Computed values

amorphous In2O3, In atom (bonded to 6 O; to 5 O without the defect; 2.57 Å from the defect) at interstitial H (charge -1; as a hydroxyl; nearest metals In at 2.4 Å, In at 2.6 Å, In at 2.6 Å, In at 2.9 Å and In at 2.9 Å) | HSE06 on r2SCAN geometries (remark: such values missed their lab check, which had only other elements; a learned potential made the glass; it may ionize in a larger cell; metals trap two of the electrons, and in HSE06 such forms are almost never as stable as charge +1; includes a lasting rearrangement of the glass) | ¹¹⁵In quadrupole coupling C_Q (eQV_zz/h): -147 MHz
amorphous InGaZnO_x (In/Ga/Zn molar ratio 10/1/1), In atom (bonded to 6 O; 2.81 Å from the defect) at interstitial H (charge +1; as a hydroxyl; nearest metals In at 2.8 Å, Zn at 2.8 Å, In at 2.9 Å, Ga at 3.4 Å and In at 3.7 Å) | HSE06 on r2SCAN geometries (remark: such values missed their lab check, which had only other elements; a learned potential made the glass; includes a lasting rearrangement of the glass) | ¹¹⁵In quadrupole coupling C_Q (eQV_zz/h): -250 MHz
amorphous In-Ga-Zn oxide (In:Ga:Zn = 3:2:1), In atom (bonded to 5 O; to 6 O without the defect; 2.81 Å from the defect) at an O vacancy holding two H (charge 0; as two H on metals; the missing O was bonded to 2 In, 1 Ga and 1 Zn; nearest metals Zn at 1.7 Å, Ga at 2.0 Å, In at 2.8 Å, In at 2.8 Å and In at 3.2 Å) | DFT-r2SCAN (remark: such values missed their lab check, which had only other elements; a learned potential made the glass; includes a lasting rearrangement of the glass) | ¹¹⁵In quadrupole coupling C_Q (eQV_zz/h): 258 MHz | EFG asymmetry parameter η: 0.47
amorphous InGaZnO_x (In/Ga/Zn molar ratio 2/1/2), In atom (bonded to 5 O at 2.08 to 2.57 Å), defect-free, quenched sample 6 | HSE06 on r2SCAN geometries (remark: such values missed their lab check, which had only other elements; a learned potential made the glass; the sign means little, as η is near 1) | ¹¹⁵In quadrupole coupling C_Q (eQV_zz/h): 262 MHz
amorphous ternary oxide containing indium and gallium in a mole ratio of 3 to 1, In atom (bonded to 6 O at 2.07 to 2.50 Å), defect-free, quenched sample 7 | HSE06 on r2SCAN geometries (remark: such values missed their lab check, which had only other elements; a learned potential made the glass) | ¹¹⁵In quadrupole coupling C_Q (eQV_zz/h): 266 MHz
amorphous InGaZnO_x (In/Ga/Zn molar ratio 3/1/1), In atom (bonded to 5 O; to 6 O without the defect; 2.37 Å from the defect) at an O vacancy (charge +2; the missing O was bonded to 3 In and 1 Zn; nearest metals In at 2.2 Å, In at 2.4 Å, Zn at 2.7 Å, In at 2.7 Å and Zn at 2.9 Å) | HSE06 on r2SCAN geometries (remark: such values missed their lab check, which had only other elements; a learned potential made the glass) | ¹¹⁵In quadrupole coupling C_Q (eQV_zz/h): -129 MHz
amorphous InGaZnO_x (In/Ga/Zn molar ratio 2/1/3), In atom (neighbours O at 1.98, 2.05 and 2.06 Å; nearest metal Ga at 3.29 Å; 2.38 Å from the defect) at an O vacancy (charge +2; the missing O was bonded to 2 In and 2 Zn; nearest metals In at 2.4 Å, In at 2.4 Å, Zn at 2.6 Å, Zn at 3.4 Å and Zn at 3.5 Å) | DFT-r2SCAN (remark: such values missed their lab check, which had only other elements; a learned potential made the glass) | ¹¹⁵In quadrupole coupling C_Q (eQV_zz/h): 638 MHz | EFG asymmetry parameter η: 0.43
amorphous InGaZnO_x (In/Ga/Zn molar ratio 4/1/1), In atom (bonded to 6 O; 3.70 Å from the defect) at an O vacancy holding one H (charge +1; as H on metal; the missing O was bonded to 3 In; nearest metals In at 2.1 Å, In at 2.2 Å, In at 2.9 Å, In at 3.7 Å and In at 3.7 Å) | LAK on r2SCAN geometries (remark: such values missed their lab check, which had only other elements; a learned potential made the glass) | ¹¹⁵In quadrupole coupling C_Q (eQV_zz/h): -90 MHz
amorphous In-Ga oxide (In:Ga = 1:1), In atom (bonded to 4 O; to 5 O without the defect; 2.55 Å from the defect) at an O vacancy holding one H (charge +1; as H on metal; the missing O was bonded to 3 In and 1 Ga; nearest metals In at 2.0 Å, In at 2.1 Å, Ga at 2.4 Å, In at 2.6 Å and In at 3.8 Å) | DFT-r2SCAN (remark: such values missed their lab check, which had only other elements; a learned potential made the glass) | ¹¹⁵In quadrupole coupling C_Q (eQV_zz/h): 237 MHz | EFG asymmetry parameter η: 0.38
amorphous InGaZnO_x (In/Ga/Zn molar ratio 5/1/3), In atom (with a share of the trapped electrons; neighbours O at 2.08, 2.10, 2.13 and 2.30 Å; nearest metal In at 2.94 Å; 3.59 Å from the defect) at interstitial H (charge -1; as a hydroxyl; nearest metals Zn at 2.3 Å, Zn at 2.4 Å, In at 2.5 Å, Zn at 2.7 Å and Ga at 2.8 Å) | HSE06 on r2SCAN geometries (remark: such values missed their lab check, which had only other elements; a learned potential made the glass; the structure isn't a minimum in HSE06; it may ionize in a larger cell; metals trap two of the electrons, and in HSE06 such forms are almost never as stable as charge +1; includes a lasting rearrangement of the glass; the sign means little, as η is near 1) | ¹¹⁵In quadrupole coupling C_Q (eQV_zz/h): -77 MHz | EFG asymmetry parameter η: 0.96
amorphous InGaZnO_x (In/Ga/Zn molar ratio 1/1/2), In atom (bonded to 4 O; 3.64 Å from the defect) at an O vacancy (charge 0; the missing O was bonded to 2 Ga and 1 Zn; nearest metals Zn at 1.5 Å, Ga at 1.8 Å, Ga at 2.1 Å, Zn at 3.1 Å and Zn at 3.3 Å) | HSE06 on r2SCAN geometries (remark: such values missed their lab check, which had only other elements; a learned potential made the glass; includes a lasting rearrangement of the glass; the sign means little, as η is near 1) | ¹¹⁵In quadrupole coupling C_Q (eQV_zz/h): -213 MHz
amorphous In-Zn oxide (In:Zn = 1:2), In atom (bonded to 6 O; 3.80 Å from the defect) at an O vacancy holding one H (charge +1; as H on metal; the missing O was bonded to 2 In and 2 Zn; nearest metals Zn at 1.9 Å, In at 2.1 Å, In at 2.2 Å, Zn at 2.7 Å and Zn at 3.4 Å) | LAK on r2SCAN geometries (remark: such values missed their lab check, which had only other elements; a learned potential made the glass; includes a lasting rearrangement of the glass) | ¹¹⁵In quadrupole coupling C_Q (eQV_zz/h): -169 MHz
a-InGaZnO4 (cooling rate 3 K/ps), In atom (with a share of the trapped electrons; neighbours O at 2.18, 2.29, 2.35 and 2.51 Å; nearest metal Zn at 2.63 Å; 2.6 Å from the defect) at interstitial H (charge -1; as a hydroxyl; nearest metals Zn at 2.5 Å, In at 2.5 Å, Zn at 2.5 Å, In at 2.6 Å and Zn at 2.6 Å) | HSE06 on r2SCAN geometries (remark: such values missed their lab check, which had only other elements; a learned potential made the glass; it may ionize in a larger cell; metals trap two of the electrons, and in HSE06 such forms are almost never as stable as charge +1; includes a lasting rearrangement of the glass) | ¹¹⁵In quadrupole coupling C_Q (eQV_zz/h): -378 MHz | EFG asymmetry parameter η: 0.53
amorphous In-Ga-Zn oxide (In:Ga:Zn = 3:1:2), In atom (bonded to 6 O; 3.72 Å from the defect) at an O vacancy with one H 2.3 Å away (charge -1; as H on metal; the missing O was bonded to 3 In and 1 Ga; the metals nearest to the vacant site are Ga at 1.8 Å, In at 2.1 Å, In at 2.3 Å, In at 2.7 Å and Zn at 3.0 Å) | LAK on r2SCAN geometries (remark: such values missed their lab check, which had only other elements; a learned potential made the glass; the structure isn't a minimum in HSE06; it may ionize in a larger cell; metals trap two of the electrons, and in HSE06 such forms are almost never as stable as charge +1) | ¹¹⁵In quadrupole coupling C_Q (eQV_zz/h): -293 MHz
amorphous ternary oxide containing indium and zinc in a mole ratio of 2 to 1, In atom (bonded to 6 O; 2.53 Å from the defect) at interstitial H (charge -1; as a hydroxyl; nearest metals In at 2.2 Å, In at 2.5 Å, Zn at 2.5 Å, In at 2.9 Å and Zn at 3.2 Å) | HSE06 on r2SCAN geometries (remark: such values missed their lab check, which had only other elements; a learned potential made the glass; it may ionize in a larger cell; metals trap two of the electrons, and in HSE06 such forms are almost never as stable as charge +1) | ¹¹⁵In quadrupole coupling C_Q (eQV_zz/h): 169 MHz
amorphous ternary oxide containing indium and gallium in a mole ratio of 2 to 1, In atom (bonded to 5 O; 2.75 Å from the defect) at interstitial H (charge -1; as a hydroxyl; nearest metals Ga at 2.6 Å, In at 2.7 Å, In at 2.7 Å, In at 2.8 Å and Ga at 3.0 Å) | DFT-r2SCAN (remark: such values missed their lab check, which had only other elements; a learned potential made the glass; it may ionize in a larger cell; metals trap two of the electrons, and in HSE06 such forms are almost never as stable as charge +1; the sign means little, as η is near 1) | ¹¹⁵In quadrupole coupling C_Q (eQV_zz/h): 106 MHz | EFG asymmetry parameter η: 0.96